DFT results

Compound & Symmetry & Case & Theory & Remark & Result \\
\hline
HfTiS2Se2 & P3m1 & - & PBEsol+DMFT & - & largest persistent d-electron local moment in the paramagnet 0.000 Bohr magnetons; maximum short-time (τ = 0) d-shell moment 1.439 Bohr magnetons \\
hexagonal MgZrSe$_2$ & P6$_3$/mmc & - & SevenNet-l3i5 (machine-learned potential) & - & cell volume per atom 21 Å^3/atom \\
silicon-III & - & +2.4% [111] uniaxial strain, lateral dimensions fixed & PBEsol & - & strain energy E$_s$ 5.626 meV/atom; σ (uniaxial, tension positive) 4.106 GPa \\
tetragonal V$_3$Mo$_3$N$_4$ & P4mm & - & PBEsol & - & formation energy per atom -0.8 eV/atom \\
rhombohedral RaPdI$_6$ & R$\bar{3}$m & - & PBEsol & without LO-TO splitting & top zone-centre optical mode 179 cm-1 \\
monoclinic Mg$_2$ZnCdTe$_4$ & Pm & - & OFR2 & - & cell volume per atom 32 Å^3/atom \\
cubic BaFeO3 & Pm-3m & +2.4% biaxial strain in the (111) plane, other dimensions held & HISS & - & density of electronic states g(E) within roughly 0.2 eV on either side of the Fermi level 0.093 states/eV per atom; spin polarisation of the electronic states near the Fermi level 100 %; maximum site-projected spin moment 3.921 Bohr magnetons; strain energy E$_s$ 16.82 meV/atom; mean in-plane stress σ$_∥$ (positive = tensile) 8.685 GPa \\
TaTiPd2 & P4mm & - & r2SCAN+SOC & - & density of electronic states g(E) within roughly 0.2 eV on either side of the Fermi level 0.445 states/eV per atom; Fermi-surface average of v$_F$ 4.210 10⁵ m/s \\
orthorhombic TaV$_3$Mo$_4$ & Pmmm & - & r2SCAN & - & cell volume per atom 15 Å^3/atom \\
orthorhombic zinc metagermanate & Amm2 & +2.4% [010] uniaxial strain, lateral dimensions fixed & r2SCAN+D3(BJ)-ATM & without LO-TO splitting & top zone-centre optical mode 817 cm-1 \\
rhombohedral LaPt$_2$Al & R$\bar{3}$m & - & PBEsol & - & Debye temperature derived from elastic moduli 224.0 K \\
rhombohedral Hg$_4$ZnS$_4$Se & R3m & - & r2SCAN+rVV10 & - & formation energy per atom -0.4 eV/atom \\
hexagonal V$_2$NAs & P6$_3$/mmc & - & HSE06 & - & cell volume per atom 11 Å^3/atom \\
hexagonal FeCo$_5$ & P$\bar{6}$2m & - & PBEsol+SOC & - & net magnetic moment μ 1.7 μB per atom \\
trigonal Ti$_5$S$_2$Se$_6$Te$_2$ & P3m1 & (0001) plane strained biaxially by +2% & rVV10 & - & cell volume per atom 24 Å^3/atom \\
monoclinic TaW$_2$N$_3$ & Cm & - & r2SCAN & - & formation energy per atom -0.6 eV/atom \\